C10H12N2 (P21/c) by r2SCAN+rVV10 -> reciprocal of the direction-averaged inverse hole effective mass 2.083 m₀
rubidium lead trichloride (R-3c) by DFT (LDA) -> reciprocal of the direction-averaged inverse hole effective mass 0.294 m₀
C5H5I3GaN (P21/c) by DFT (LDA) -> reciprocal of the direction-averaged inverse hole effective mass 2.731 m₀
GaAlPAs (P3m1), +3% biaxial strain in the (0001) plane, other dimensions held by LDA (VWN) -> reciprocal of the direction-averaged inverse hole effective mass 0.158 m₀
C2N2S3 (Pnma) by MS-PBEl -> reciprocal of the direction-averaged inverse hole effective mass 2.645 m₀
SrAu2SnSe4 (I222) by mBJ -> reciprocal of the direction-averaged inverse hole effective mass 0.684 m₀
LiScZr2O6 (R3) by DFT (LDA) (remark: doubtful) -> reciprocal of the direction-averaged inverse hole effective mass 2.921 m₀
C6N6O3 (P21), (001) plane strained biaxially by +2.25%, remaining dimensions unchanged by PBEsol+D3 (remark: doubtful) -> reciprocal of the direction-averaged inverse hole effective mass 6.401 m₀
Li4CuCl5 (R3m) by DFT (r2SCAN) -> reciprocal of the direction-averaged inverse hole effective mass 1.730 m₀
C8H6O2 (P21/c) by r2SCAN+D3(BJ) (remark: doubtful) -> reciprocal of the direction-averaged inverse hole effective mass 7.743 m₀
InSbSSe2 (P3m1) by r2SCAN+D3(BJ) -> reciprocal of the direction-averaged inverse hole effective mass 0.528 m₀, median optical transition energy 3.442 eV
In2Al4P3As3 (P3m1) by DFT (r2SCAN) -> reciprocal of the direction-averaged inverse hole effective mass 0.274 m₀
CH3SiNO (Pnma) by r2SCAN+rVV10 -> reciprocal of the direction-averaged inverse hole effective mass 2.510 m₀
Ag6AsPO8 (R3), (10-10) plane strained biaxially by -4.5%, remaining dimensions unchanged by DFT (PBEsol) (remark: doubtful) -> reciprocal of the direction-averaged inverse hole effective mass 2.437 m₀
C10H6As4Te4 (Fmmm) by r2SCAN+D3(BJ) -> reciprocal of the direction-averaged inverse hole effective mass 0.850 m₀
InScGe2O7 (C2) by DFT (r2SCAN) -> reciprocal of the direction-averaged inverse hole effective mass 1.606 m₀, Voigt–Reuss–Hill shear modulus 55.43 GPa, aggregate Young's modulus Y (VRH) 148.1 GPa, Poisson's ratio (Voigt–Reuss–Hill average) 0.336, longitudinal sound speed in the polycrystalline material 6.754 km s⁻¹
ordered Pb2CdO2Br0.5Cl1.5 (P1), (010) biaxial strain, ε = +0.75% by r2SCAN+rVV10+SOC -> reciprocal of the direction-averaged inverse hole effective mass 1.329 m₀
Rb2NiPbO4 (P2/m) by DFT (PBEsol) (remark: doubtful: the gap is so narrow that the bands may be inverted) -> reciprocal of the direction-averaged inverse hole effective mass 1.449 m₀
orthorhombic perovskite lead zirconate (Pbam), (001) biaxial strain, ε = +2% by DFT (r2SCAN) -> reciprocal of the direction-averaged inverse hole effective mass 0.721 m₀, E(ε) − E(0) 7.779 meV per atom, mean in-plane normal stress in the tension-positive convention 4.034 GPa
Sc3Ga2Al3P8 (Cmm2), (001) plane strained biaxially by +1.6%, remaining dimensions unchanged by DFT (LDA) -> reciprocal of the direction-averaged inverse hole effective mass 1.511 m₀
MgBePb4S6 (Cm) by DFT (r2SCAN) -> reciprocal of the direction-averaged inverse hole effective mass 0.669 m₀
ordered Ba2Sn0.75Ge0.25P2 (P1), (001) plane strained biaxially by -2.4%, remaining dimensions unchanged by DFT (r2SCAN) -> reciprocal of the direction-averaged inverse hole effective mass 0.592 m₀, mean in-plane normal stress in the tension-positive convention -2.540 GPa
CI3F (Pnma), lattice parameters set to CBr3F values by r2SCAN+D3(BJ)+SOC -> reciprocal of the direction-averaged inverse hole effective mass 0.579 m₀
TlFeF6 (R-3) by DFT (PBEsol) (remark: doubtful) -> reciprocal of the direction-averaged inverse hole effective mass 1.849 m₀